We ran RPBE//rev-vdW-DF2 on N2H4* dissociation to NH2NH* and H* on the Ru(0001) surface at a Cp precoverage of 1.9 nm⁻² (1.59 nm² cell) (remark: the clean surface's cell may differ in width) and found that its coverage-induced shift of the transition-state energy from its clean-surface value, both relative to the gas phase is 0.49 eV.
When Mo(N(CH3)2)4* → Mo(CH3NCH2)(N(CH3)2)3* + H* on O-precovered Mo(110) (11.4 O/nm²) (1.75 nm² cell) is calculated with rev-vdW-DF2 (remark: this method missed its lab check on clean surfaces' barriers; the layer has a lower arrangement that the search missed; it binds differently on the clean surface), the coverage-induced shift of the transition-state energy from its clean-surface value, both relative to the gas phase is 2.08 eV.